Cu₄Ca₄SbAs₃ in I4mm, #107 by DFT-PBEsol -> lowest optical phonon at the zone centre (negative if imaginary) 69.75 cm⁻¹
ScInN2 in C2/m by DFT-r2SCAN (remark: doubtful) -> hole mass (harmonic mean over directions) 0.612 m_e
boron(III) bromide in P6₃/m, #176, pressure: 1 GPa by PBEsol+D3 -> calculated smallest direct gap 3.549 eV
Ga₃Cd₃Sb₃Se₂S in Cm, #8 by DFT-HSE06 -> formation energy -0.50 eV per atom
AgCsAsCl₆ in C2, #5, -0.5% uniaxial strain parallel to [001] by DFT-PBEsol -> energy relative to the unstrained cell 0.004 meV/atom, uniaxial stress, positive in tension -0.044 GPa
ZnVSrF₆ in P312, #149 by PBEsol+SOC -> largest spin moment on one atom 2.658 μB, largest orbital moment on one atom, in size 0.043 μB
corundum V2O3 in R-3c, -1% biaxial strain in the (11-20) plane by DFT-PBEsol -> strain normal to the (11-20) plane 1.036 %
Ga₅N₃As₂ in R3m, #160, +1% (101̄0) biaxial strain by DFT-r2SCAN -> energy relative to the unstrained cell 2.267 meV/atom, mean in-plane stress, positive in tension 2.146 GPa